{"compound": "freestanding HfO2 membrane with (100) faces and 6 cation layers, derived from the cubic Fm-3m polymorph", "system": "with 1 H2O taken up on each face per 25 Å² cell", "method": "r2SCAN+rVV10", "remark": "not checked against measurements; the film left that phase as it relaxed, and what it became depends on the search", "surface excess stress per side of the slab, parallel to the 5.04 Å cell axis (negative if compressive) [N/m]": -0.04, "half the slab's total excess 2D stress perpendicular to the 5.04 Å lattice vector (tensile positive) [N/m]": 0.71, "magnitude of the excess shear stress per face along the 5.04 Å cell edge [N/m]": 2.29}